DFT results

MS2 run on CaScAl6 (space group P4/mmm), +3% biaxial strain in the (001) plane finished: electronic DOS in a window of about ±0.2 eV centered on the Fermi energy = 0.357 states/eV per atom
revTPSS run on Zr4MoN4 (space group I4/m), +0.75% biaxial strain in the (001) plane finished: electronic DOS in a window of about ±0.2 eV centered on the Fermi energy = 0.253 states/eV per atom
HSE06+D3(BJ) run on C₁₀H₁₂O₈ (space group P1̄), P = 1.5 GPa finished: computed direct band gap = 4.586 eV
r²SCAN run on CoNi₅In₂ (space group I4/mmm) finished: bulk modulus = 152 GPa
PBEsol run on RbCuMnTe₂ (space group I4̄m2) finished: net magnetization = 0.99 μ_B/atom
M11-L run on Hf₂NbSe₂Te₄ (space group P3m1) finished: electronic DOS in a window of about ±0.2 eV centered on the Fermi energy = 0.405 states/eV per atom
PET-MAD-S 1.6 (machine-learned potential) run on Ti₂TaCu₆ (space group P6/mmm) finished: average volume per atom = 13.3 Å^3/atom
PBEsol+DMFT run on corundum-type V₂O₃ finished: largest long-lived d-shell local moment in the paramagnetic state = 1.632 Bohr magnetons, highest instantaneous on-site magnetic moment of the d electrons = 2.064 Bohr magnetons, quasiparticle mass renormalization = 4.884
DD-r²SCANH+SOC run on C₄H₄I₂ZnN₂ (space group C2/c), in the C₄H₄I₂HgN₂ lattice finished: computed energy gap = 3.72 eV
r²SCAN run on Ag₄TeO₅ (space group I4/m) (remark: doubtful: the gap is so narrow that the bands may be crossed or inverted) finished: computed energy gap = 0.10 eV
HISS+SOC run on TaCu₂Al₅ (space group I4/mmm), P = 6 GPa finished: computed energy gap = 0.00 eV
mTASK run on rhombohedral BiFeO3 (space group R3c), -2% biaxial strain in the (11-20) plane finished: largest local magnetic moment (spin contribution) = 4.188 Bohr magnetons [experimental value: unstrained BiFeO3 (R3c): ordered moment = 3.75 μB (for Fe)]
revTPSS run on Nb₂Mo₂CN₃ (space group P3m1), P = 6 GPa finished: electronic DOS in a window of about ±0.2 eV centered on the Fermi energy = 0.370 states/eV per atom
MACE-MPA-0 (machine-learned potential) run on Au₃InSbBi (space group P2₁/m) (remark: without LO-TO splitting) finished: highest Γ-point phonon frequency = 137 cm⁻¹
r²SCAN run on RbAsF₄ (space group C2) (remark: doubtful) finished: hole conductivity effective mass (directional harmonic mean) = 7.551 m_0
PBEsol run on rosiaite-type PbSb₂O₆, -0.75% uniaxial deformation along [11̄00] finished: static εr = 16.1
r²SCAN run on AlB₃P₄ (space group R3m) finished: length of lattice vector a = 3.349 Å, lattice parameter c = 33.73 Å, mass density = 2.787 g/cc, mean distance to the closest neighbouring atom = 2.007 Å
PBEsol run on ScPtCuIn (space group F4̄3m) finished: electronic DOS in a window of about ±0.2 eV centered on the Fermi energy = 0.524 states/eV per atom, average vF = 5.570 10⁵ m/s
PBE0 run on wurtzite InN, biaxial ε∥ = +1.5%, (0001) plane (remark: doubtful: the step to a band edge, which was taken from another method's bands, may not hold here) finished: computed direct band gap = 1.135 eV [experimental value: unstrained InN (wurtzite, P63mc): band gap = 0.7 eV (298 K, approximate)]
MACE-MPA-0 (machine-learned potential) run on Y₃CoZn₂ (space group P4/mmm) finished: formation energy per atom = -0.30 eV/atom
r²SCAN run on PdNi₃S₄ (space group P4̄3m) finished: average volume per atom = 16.3 Å^3/atom
PET-OMat-S (machine-learned potential) run on Ga3Al5N7Sb (space group P3m1) finished: formation energy per atom = -0.95 eV/atom
HSE06 run on Sc₂SiS (space group R3̄m) finished: electronic DOS in a window of about ±0.2 eV centered on the Fermi energy = 0.192 states/eV per atom, average vF = 6.176 10⁵ m/s
PBEsol run on SrTiN₂O₈ (space group C2/c) finished: hole conductivity effective mass (directional harmonic mean) = 1.522 m_0
PBEsol run on WMoCo (space group Imm2) finished: speed of sound (shear waves, polycrystal) = 1.883 km/s, θD from the mean sound velocity = 264.7 K
LDA run on IrCo2Ni2Al5 (space group R3m) finished: net magnetization = 0.03 μ_B/atom
r²SCAN run on Pt₃Cu₃Ga₂ (space group Pmmm) finished: formation energy per atom = -0.42 eV/atom
HSE06 run on TaAlN (space group P4/nmm) (remark: doubtful: it includes the strain energy of another functional's geometry) finished: formation energy per atom = -0.66 eV/atom
MACE-MPA-0 (machine-learned potential) run on Mn₂Zn₂N (space group P4/mmm) finished: frequency of the lowest Γ-point optical mode (negative values denote imaginary frequencies) = -68.74 cm⁻¹
HSE06 run on AlHf₂NbO₈ (space group I4̄m2), biaxial ε∥ = -1.6%, (001) plane finished: computed energy gap = 4.07 eV
r²SCAN+rVV10 run on Ba₂MnMoO₆ (space group P4/mmm) (remark: doubtful) finished: spin polarisation near the Fermi level = -36.76 %
MACE-MPA-0+D3(BJ) (machine-learned potential) run on YNbS₄ (space group I4₁/a) (remark: without LO-TO splitting) finished: highest Γ-point phonon frequency = 361 cm⁻¹